Computed values

## Ga1 K1 O6 Se2 [#62]
r2SCAN meta-GGA results
hull distance: 0.0 meV/atom
E$_{coh}$: 3.99 eV atom⁻¹
D$_{calc}$: 4.10 g/cm3

## Au1 Ga2 La1 Pd1 [#129]
r2SCAN meta-GGA results
maximum ρλ over the transport axes: 54.2 ×10⁻¹⁶ Ω m²

## C$_7$H$_5$ClN$_2$O [#14]
r2SCAN+rVV10 results
calculated electronic band gap: 3.4 eV

## Mg1 N1 Sn1 [#12]
r2SCAN+rVV10 results
shortest Mg–N distance: 2.05 angstrom
shortest Sn–N distance: 2.09 angstrom

## Ca1 Cu1 S3 Y1 [#62]
r2SCAN meta-GGA results
electron effective mass: 0.93 m_0

## TbH2 [Fm-3m]
r2SCAN meta-GGA results
average Bader volume per Tb atom: 17.6 Å^3
average Bader volume per H atom: 9.0 Å^3

## Li2NiP2O7 [P21]
r2SCAN+U results
average Bader volume per Li atom: 3.3 Å^3
average Bader volume per Ni atom: 9.0 Å^3
average Bader volume per P atom: 2.8 Å^3
average Bader volume per O atom: 16.0 Å^3

## CoRuGa2 [P4/mmm]
r2SCAN meta-GGA results
bare plasma frequency ω$_{pl}$: 4.61 eV
rms Fermi velocity ⟨v_F²⟩^(1/2): 6.03 ×10⁵ m/s
ρλ: 14.3 ×10⁻¹⁶ Ω m²
plasma frequency along the direction where it is lowest: 4.50 eV
max. plasma freq.: 4.82 eV
ρλ product along the best axis: 12.7 ×10⁻¹⁶ Ω m²

## Br3 Eu1 Fr1 [#63]
r2SCAN+rVV10 results
shortest Eu–Br distance: 2.99 angstrom
shortest Fr–Br distance: 3.71 angstrom

## Fe1 Ir1 La1 Si2 [#119]
HSE06 hybrid DFT results
calculated electronic band gap: 0.0 eV

## I4 In1 Li1 Mn1 [#11]
r2SCAN+U+rVV10 results
atomic volume: 36 Å3/atom

## YSc2InO [P4/mmm]
r2SCAN meta-GGA results
indium electric field gradient (V$_{zz}$): 3.61 ×10²¹ V/m²
EFG asymmetry parameter η at the In site: 0.00
magnitude of the In quadrupole coupling constant: 67.4 MHz
highest-frequency In NQR line: 11.2 MHz
oxygen electric field gradient (V$_{zz}$): -0.89 ×10²¹ V/m²
EFG asymmetry parameter η at the O site: 0.00

## Tl2PtCl6 [Fm-3m]
r2SCAN+rVV10 results
Pugh's ratio B/G: 2.07
longitudinal wave velocity: 2.62 km s⁻¹
speed of sound (transverse waves): 1.42 km s⁻¹
average sound velocity: 1.58 km s⁻¹
Debye temperature (Θ$_D$): 161 K
lower limit of lattice thermal conductivity: 0.35 W/mK

## Nb1 O5 U1 [#17]
r2SCAN+U shifted to the HSE06 gap results
refractive index n$_a$ at 589 nm: 2.32
refractive index for 589 nm light polarised parallel to the b-axis: 2.18
refractive index at 589 nm for light polarized along c: 2.21

## Ga4 Ge2 Y3 [#12]
r2SCAN meta-GGA results
mean imaginary part of the interband dielectric function from 800 to 2500 nm: 19

## Ca1 Ir1 Zn3 [#129]
r2SCAN meta-GGA results
remark: metallic, and in good metals electrons carry most of the heat
Pugh's ratio B/G: 3.49
longitudinal wave velocity: 3.70 km s⁻¹
speed of sound (transverse waves): 1.69 km s⁻¹
average sound velocity: 1.90 km s⁻¹
Debye temperature (Θ$_D$): 211 K
lower limit of lattice thermal conductivity: 0.55 W/mK